[r2SCAN meta-GGA] (100)-oriented PdPb2 surface (space group I4/mcm, #140), slab thickness = 10.3 Å (remark: doubtful): electronic density of states near the Fermi level (within about 0.2 eV) = 0.609 states/eV per atom
[r2SCAN+rVV10] (101)-oriented Nb4CoAs surface (space group P4/mcc, #124), slab thickness = 5.9 Å: E_surf = 2.5 J m-2
[DFT (PBEsol)] Zn3Sb2O6 (space group P21/c): electron effective mass m* = 1.82 m0
[r2SCAN meta-GGA] Ti3Pt4Si4 (space group C2/m, #12), gallium-on-silicon substitution (next to 6 Pt and 3 Ti), 1/12 substitution: energy of substitution = 0.4 eV
[r2SCAN+rVV10] Zr2Ni2Ag (space group P4/mbm, #127): average volume per atom = 16 Å3/atom
[DFT (PBEsol)] La2Y6Ag3Au (space group I4mm, #107): speed of sound (shear waves, polycrystal) = 1.958 km/s, θD from elastic constants = 218.8 K
[r2SCAN+D3(BJ)] 1T-titanium ditelluride, scandium-on-titanium substitution, 1/9 substitution: cell length a = 3.812 Å, unit-cell edge length c = 6.526 Å, average distance from the dopant site to its 6 nearest neighbors = 2.855 Å, volumetric strain based on volume per atom = 1.338 %
[WC] Sc3RuAl2 (space group P4/mmm, #123), neutral scandium on the ruthenium site, supercell of 24 atoms: electronic density of states near the Fermi level (within about 0.4 eV) = 0.596 states/eV per atom
[HSE06 hybrid DFT] Sc3N2 (space group P-3m1), neutral H interstitial, 35-atom cell, Sc-rich (remark: doubtful: it includes the strain energy of another functional's geometry): ΔEf = -0.5 eV
[DFT (PBEsol)] (11-20)-oriented SrPdNiZn surface (space group R3m, #160), slab thickness = 4.3 Å: calculated energy gap = 0.0 eV
[r2SCAN meta-GGA] ZrTa2AlC2 (space group P63/mmc, #194), neutral carbon vacancy defect, supercell of 48 atoms (remark: doubtful: the average over energy may be far from the value at the Fermi level itself, and can even change the other way): electronic density of states near the Fermi level (within about 0.4 eV) = 0.275 states/eV per atom
[HSE06 hybrid DFT] Ti2V3Fe (space group R-3m, #166), neutral titanium vacancy defect, supercell of 24 atoms: electronic density of states near the Fermi level (within about 0.4 eV) = 0.732 states/eV per atom